First-principles data

## rhombohedral V₂Zn₃O₈ (R3̄m)
PBEsol results
static dielectric constant: 12.8

## nordenskiöldine (CaB₂SnO₆)
r2SCAN results
static dielectric constant: 8.5

## tetragonal ordered Cd₀.₂Zn₀.₈Se₀.₈Te₀.₂ (I4̄m2)
PBEsol results
remark: doubtful
static dielectric constant: 11.2

## tetragonal BiAgF₄ (P4/mmm)
PBEsol results
static dielectric constant: 25.7

## monoclinic GaBeSiN₃ (Cc)
PBEsol results
static dielectric constant: 9.7

## monoclinic ZnCdMgSe₂S (C2)
PBEsol results
static dielectric constant: 9.2

## rhombohedral ordered Sr₀.₅Ca₀.₅BiO₃ (R3)
PBEsol results
remark: doubtful
static dielectric constant: 36.1

## tetragonal CuBaAsS₄ (I4̄)
PBEsol results
remark: doubtful
static dielectric constant: 12.4

## CdZn4Se3Te2 (Imm2)
PBEsol results
remark: doubtful
static dielectric constant: 11.6

## monoclinic Al₂GaAsSb₂ (Cm)
PBEsol results
remark: doubtful
static dielectric constant: 14.8

## monoclinic MgKSbBr₂Cl₄ (C2)
PBEsol results
static dielectric constant: 9.1

## triclinic ZnLi₂SiSeSTe₂ (P1)
PBEsol results
static dielectric constant: 9.3